Computed values

HISS predicts that C4H6 (C2/m) (-1.5% biaxial strain in the (001) plane) has an effective mass of electrons of 0.64 m_0.

r2SCAN meta-GGA gives RbIBr (Cm, monoclinic) (remark: doubtful) an effective mass of electrons of 0.80 m_0.

r2SCAN+D3(BJ) gives zinc gallium sulfide (P3̄m1, trigonal) (pressurized to 8 GPa) an effective mass of electrons of 0.44 m_0.

r2SCAN+D4 gives C₈H₆Se₂ (P2₁/c, monoclinic) (constrained to the C₈H₆S₂ lattice) (remark: doubtful) an effective mass of electrons of 1.93 m_0.

rVV10 gives ordered Al₀.₇₅In₀.₂₅PS₃Se (P1, triclinic) an effective mass of electrons of 0.87 m_0.

vdW-DF-C09 gives Ba₂CdO₃ (I4/mmm, tetragonal) an effective mass of electrons of 0.37 m_0.

optB88-vdW gives Si2H4O2SSe (Pc) (at 3 GPa) (remark: doubtful: the k-points may have missed a band edge, or a crossing of bands) an effective mass of electrons of 1.05 m_0.

r2SCAN meta-GGA predicts that KMn₂Cl₇ (Cmmm, orthorhombic) (remark: not the ground state) has an effective mass of electrons of 0.57 m_0.

r2SCAN meta-GGA predicts that Hg₃PI₃ (Pm, monoclinic) has an effective mass of electrons of 0.13 m_0.

r2SCAN meta-GGA predicts that Y2S3 (Fddd) (-1% biaxial strain in the (001) plane) has an effective mass of electrons of 0.46 m_0.

r2SCAN meta-GGA predicts that yttrium trifluoride (Pmmn, orthorhombic) has an effective mass of electrons of 2.55 m_0.

r2SCAN meta-GGA gives InLaGe₂O₇ (C2/m, monoclinic) an effective mass of electrons of 0.38 m_0.

DFT-LDA predicts that LiScSe₂ (P3m1, trigonal) has an effective mass of electrons of 0.81 m_0.

GLLB-SC predicts that RbAlSe₂O₈ (P3̄m1, trigonal) (pressurized to 8 GPa) has an effective mass of electrons of 0.58 m_0.

GGA-PBEsol predicts that BaSrSnS₄ (I4mm, tetragonal) has an effective mass of electrons of 0.42 m_0.

AM05 gives HgMg3S4 (R3m) an effective mass of electrons of 0.20 m_0.